DFT results

| crystal | space group | case | theory | remark | result |
|---|---|---|---|---|---|
| double perovskite BYNO | - | (1 1 0)-oriented surface, slab thickness = 5.9 Å | DFT (r2SCAN) | - | electron affinity 2.45 eV |
| intermetallic PtPd₆Au₂ | #12 | (1 0 0)-oriented surface, slab thickness = 8.3 Å | r2SCAN+SOC | - | work function 5.03 eV |
| lithium iridium oxide Li₄IrO₅ | #87 | - | DFT (PBEsol) | - | elastic constant C33 334.9 GPa; elastic constant C44 76.56 GPa; Poisson's ratio (Hill average) 0.210 |
| Al₅NP₄ | #82 | neutral Al vacancy defect (VAl) (next to 1 N), pure-element reservoirs, 30-atom supercell | LAK | doubtful: it includes the strain energy of another functional's geometry | formation energy 5.25 eV |